{"compound": "bare Ru(0001) slab", "system": "C atom (in C9H10O3Ru; bonded to 2 H and C, and to 3 Ru of the surface) of reacted tricarbonyl(2,3-dimethylbutadiene)ruthenium (split into C8H10O2Ru (on Ru) and CO (on Ru)), areal coverage of 0.99 per square nanometer", "method": "r²SCAN ΔSCF on r²SCAN+rVV10 geometries", "remark": "its lab check passed, but had no case like this; other products may be lower", "binding energy Eb of the carbon 1s level with respect to the Fermi energy after calibration to one experimental line [eV]": 284.66}
{"compound": "α-cristobalite SiO₂(101) surface with 4.9 single silanol groups per nm²", "system": "C atom (in C6H18HfN3; bonded to 3 H and N; one of 6 alike) of the adsorbed product of the step O-H* + HfCp(NMe2)3 → O-Hf(NMe2)3* + CpH, areal coverage of 0.61 per square nanometer", "method": "r²SCAN ΔSCF on r²SCAN+rVV10 geometries", "remark": "its lab check passed, but had no case like this; the product may have lower forms", "C 1s XPS binding energy referred to the vacuum level of the surface before adsorption and calibrated to a single measured peak [eV]": 290.79}